{"compound": "RuCl2(CO)3* → RuCl2(CO)2* + CO* on Al-terminated RuAl(100) with 3.7 C2H5 nm⁻² preadsorbed", "system": "in-plane cell area 1.07 nm²", "method": "rev-vdW-DF2", "remark": "this method missed its lab check on clean surfaces' barriers; the layer rearranges into a higher form than its reference, and a lower one may exist", "forward activation barrier from the adsorbed reactant [eV]": 0.88}
{"compound": "excess sulfur atom in a-Ta2N", "system": "in one cell, at the most stable site, with nearby atoms Ta 2.38, Ta 2.39, Ta 2.41, Ta 2.47, Ta 2.53, Ta 2.62, Ta 2.93 Å away", "method": "r2SCAN", "remark": "a most stable site has a host atom moved to another place, and a lower one may have been missed; a learned potential made the glass", "S Bader charge [e]": -1.49, "approximate partial volume of S [Å3]": 10.5, "maximum host-atom displacement (N atom) [Å]": 2.84}
{"compound": "amorphous InZnO_x (In/Zn = 1/1)", "system": "O atom (bonded to 4 Zn; 3.36 Å from the defect) at an O vacancy (charge +2; the missing O was bonded to 2 In and 2 Zn; nearest metals Zn at 2.4 Å, In at 2.5 Å, Zn at 2.7 Å, In at 2.8 Å and Zn at 2.9 Å)", "method": "HSE06 on r²SCAN geometries", "remark": "such values missed their lab check; a learned potential made the glass", "¹⁷O quadrupole coupling constant (C_Q) [MHz]": 2.68}
{"compound": "amorphous 10:1:1 indium-gallium-zinc oxide", "system": "In atom (bonded to 5 O; 3.75 Å from the defect) at interstitial H (charge -1; as a hydroxyl; nearest metals In at 2.7 Å, In at 2.8 Å, Zn at 2.9 Å, In at 3.2 Å and In at 3.3 Å)", "method": "LAK on r²SCAN geometries", "remark": "such values missed their lab check, which had only other elements; a learned potential made the glass; it may ionize in a larger cell; metals trap two of the electrons, and in HSE06 such forms are almost never as stable as charge +1", "¹¹⁵In quadrupole coupling C_Q (eQV_zz/h) [MHz]": -194}